Within HSE06, a missing Ga atom near the Al$_2$O$_3$/Ga-terminated GaAs(001) interface (interface 1 (Al$_2$O$_3$ on the upper cation-terminated (001) face of GaAs), 0.1 Å into GaAs, bonded to 2 As + 3 O) (remark: one site in one model; includes a wider rearrangement of the stack; the defect moves or rebonds away from this site; not converged with the cell's size; this method missed its lab check) is found to have a transition level above valence band of GaAs (+1/-1) of 0.24 eV, a transition level below conduction band of GaAs (+1/-1) of 1.00 eV, a transition level above valence band of amorphous Al2O3 (+1/-1) of 3.01 eV and a transition level below conduction band of amorphous Al2O3 (+1/-1) of 2.43 eV.
Within TASK, a single As vacancy near where HfO$_2$ meets the Ga-terminated (001) face of GaAs (depth 4.7 Å into GaAs from interface 1 (top cation-terminated GaAs(001)/HfO$_2$ interface), bonded to 4 Ga) (remark: one site in one model; one charge is only metastable; the same calculation in HSE06 missed its lab check) is found to have a transition level above valence band of GaAs (+3/+2) of -0.24 eV, a transition level above valence band of GaAs (+3/+1) of -0.42 eV and a transition level above valence band of GaAs (+2/+1) of -0.61 eV.